{"compound": "am-InGaZnO4", "system": "O atom (bonded to 1 In and 2 Ga at 1.88 to 2.20 Å), defect-free, melt-quenched sample 3", "method": "HSE06 on r²SCAN geometries", "remark": "such values missed their lab check; a learned potential made the glass", "¹⁷O quadrupole coupling constant (C_Q) [MHz]": 4.27}
{"compound": "the gas-phase dissociative ionization e⁻ + InMe2F → InMe2 + F⁺ + 2 e⁻", "method": "CCSD(T)//ωB97X-D3(BJ)", "remark": "not checked against measurements", "thermodynamic threshold (T = 0 K) [eV]": 22.58}
{"compound": "a-InGaZnO (In:Ga:Zn = 1:1:2)", "system": "O atom (bonded to 2 In and 2 Zn; 3.53 Å from the defect) at an O vacancy holding one H (charge -1; as H on metal; the missing O was bonded to 1 In, 1 Ga and 2 Zn; nearest metals Zn at 2.0 Å, Ga at 2.0 Å, In at 2.1 Å, Zn at 2.3 Å and Zn at 3.4 Å)", "method": "LAK on r²SCAN geometries", "remark": "such values missed their lab check; a learned potential made the glass; it may ionize in a larger cell; metals trap two of the electrons, and in HSE06 such forms are almost never as stable as charge +1", "¹⁷O quadrupole coupling constant (C_Q) [MHz]": 3.54}
{"compound": "gas-phase abstraction Ir(EtCp)(cod) + H → Ir(cyclo[C(CHCH3)CHCHCHCH])(cod) + H2", "system": "cod: 1,5-cyclooctadiene", "method": "PW6B95-D3(BJ)//ωB97X-D3(BJ)", "remark": "the same calculation in ωB97M-V missed its lab check on transition metals' reaction enthalpies", "enthalpy change of the reaction at 298 K [kJ/mol]": -65.6}
{"compound": "the aqueous reaction HF + SiF2(NH2)(NHSiH3) → SiH3(NH2) + SiF3(NH2)", "system": "undissociated molecules at 1 mol/L in pure water, no explicit solvent", "method": "ωB97M-V/SMD//B3LYP-D4", "remark": "checked against only a few measurements; the continuum hydrates HF too weakly", "Gibbs free energy change for the reaction at 25 °C [kJ/mol]": -58.0, "electronic energy difference ΔEel (products minus reactants) [kJ/mol]": -50.5}
{"compound": "HfO2", "space_group": "Pca21", "system": "N on O's site, charge +2, spin 1/2, on the O site with 3 Hf at a mean 2.10 Å, about C1 symmetry", "method": "HSE", "remark": "the electron may be partly the host's own", "integrated spin density summed over all Hf sites [electrons]": 0.01, "integrated spin density summed over all N sites [electrons]": 0.76, "integrated spin density summed over all O sites [electrons]": 0.23}
{"compound": "a-InGaZnO (In:Ga:Zn = 4:2:3)", "system": "O atom (bonded to 1 In and 1 Ga at 1.78 to 2.05 Å), defect-free, melt-quenched sample 4", "method": "r²SCAN", "remark": "such values missed their lab check; a learned potential made the glass", "¹⁷O quadrupole coupling constant (C_Q) [MHz]": 4.88, "quadrupole asymmetry parameter η": 0.56}
{"compound": "pseudomorphic W on Pt(110)", "method": "GGA-PBEsol", "remark": "the same calculation in r2SCAN+rVV10 missed its lab check on wetting", "per-atom energy of deposited monolayer 1 relative to the unstrained bulk metal (negative if the film wets the substrate) [eV]": 0.36, "ΔE per atom for adding monolayer 2 from unstrained bulk metal [eV]": 0.49, "ΔE per atom for adding monolayer 3 from unstrained bulk metal [eV]": 0.32, "areal energy cost of depositing the first monolayer from the bulk metal (negative if favorable) [J/m²]": 0.53, "mean adatom binding energy in the first ML, gas-phase atom reference (positive = bound) [eV]": 8.79, "ΔE_bury per atom (first ML beneath one substrate layer) [eV]": -1.21}
{"compound": "a free-standing (001) film of 3 cation layers cut from polar orthorhombic (Pca21) ZrO2", "system": "polar axis c, with 2 H2O taken up on each face and 1 × (H⁺ taken off on the positive face and H⁺ added on the negative face) per 27 Å² cell", "method": "r²SCAN+rVV10", "remark": "not checked against measurements", "bulk-referenced out-of-plane strain between cation planes 1 and 2 (labeled from the face with positive bound polarization charge) [%]": 0.1, "bulk-referenced out-of-plane strain between cation planes 2 and 3 (labeled from the face with positive bound polarization charge) [%]": -0.8}
{"compound": "bare (100) face of MgO", "system": "surface Mg atom (bonded to 5 O, and to N of the adsorbate; 0.1 Å above the adsorbate-free surface's top heavy atom; one of 2 alike) beside intact adsorbed N2H4, at a coverage of 0.71/nm²", "method": "HSE06 ΔSCF on r²SCAN+rVV10 geometries", "remark": "its calibration, in a metal, may not carry over", "Mg 2p3/2 binding energy (referenced to the vacuum level of the adsorbate-free surface, calibrated to one measured line) [eV]": 53.82}
{"compound": "a-InGaZnO (In:Ga:Zn = 1:3:6)", "system": "Zn atom (bonded to 4 O; 3.32 Å from the defect) at an O vacancy (charge +2; the missing O was bonded to 2 In, 1 Ga and 1 Zn; nearest metals In at 2.0 Å, Zn at 2.2 Å, Ga at 2.3 Å, In at 2.7 Å and Zn at 3.3 Å)", "method": "HSE06 on r²SCAN geometries", "remark": "such values missed their lab check; a learned potential made the glass; includes a lasting rearrangement of the glass", "QCC C_Q for Zn-67 [MHz]": 23.7}
{"compound": "YAl3N4", "space_group": "Cm, #8", "system": "substitutional magnesium impurity at the yttrium site, ordered alloy, elemental reference states for all atomic chemical potentials", "method": "HSE", "remark": "a hybrid suits this metal reservoir poorly; not checked against measurements", "formation energy (EF = Eg/2) [eV]": 1.04, "equilibrium charge state for a mid-gap Fermi level [e]": -1, "charge-state +1 formation energy (EF at the VB maximum) [eV]": 1.20, "charge-state 0 formation energy (EF at the VB maximum) [eV]": 1.94, "charge-state -1 formation energy (EF at the VB maximum) [eV]": 2.91}
{"compound": "ionizing collision of an electron with a free SnFI2 molecule producing SnI2 + F⁺ + 2e", "method": "B2GP-PLYP-D3(BJ)//ωB97X-D3(BJ)", "remark": "not checked against measurements", "thermodynamic threshold (T = 0 K) [eV]": 20.43}
{"compound": "interstitial oxygen near the interface between amorphous Al2O3 and the underlying amorphous InGa3Zn2O8", "system": "0.9 Å into the amorphous InGa3Zn2O8 from interface 2, bonded to 1 Al + 1 In + 1 O at charge +2, bonded to 1 Ga + 1 In + 1 Zn at charge -2", "method": "TASK", "remark": "one site in one model; the glass itself may hold the carrier; includes a wider rearrangement of the stack; the defect moves or rebonds away from this site; not converged with the cell's size; its depth differs with its charge; the same calculation in HSE06 missed its lab check", "defect level (0/-2) above EV of a-InGa3Zn2O8 [eV]": 0.45}
{"compound": "theta-Al2O3", "system": "aluminum vacancy, most stable configuration of each charge state", "method": "DD-r²SCAN", "remark": "a doubtful state; not checked against measurements", "transition level ε(2−/3−) measured from the VBM [eV]": 3.79, "pressure coefficient of ε(-2/-3) − EV [meV/GPa]": 5, "shift per unit pressure of the (-2/-3) trap depth measured from the conduction band edge, EC − ET [meV/GPa]": 41}
{"compound": "amorphous oxide of In and Ga in the atomic ratio 1:2", "system": "O atom (bonded to 2 In and 1 Ga; to 3 In and 1 Ga without the defect; 3.11 Å from the defect) at interstitial H (charge -1; as a hydroxyl; nearest metals In at 2.6 Å, In at 2.8 Å, Ga at 2.9 Å, Ga at 3.0 Å and Ga at 3.4 Å)", "method": "r²SCAN", "remark": "not checked against measurements; a learned potential made the glass; metals trap two of the electrons, and in HSE06 such forms are almost never as stable as charge +1; without the cell's charged background, about 0.2 eV higher per unit of positive charge; with the core hole its sign may differ", "O 1s XPS binding energy shift (initial-state approximation) referenced to the mean of all O sites in the defect-free film [eV]": -0.54, "defect-induced initial-state shift in the O 1s binding energy of the same atom [eV]": -0.84}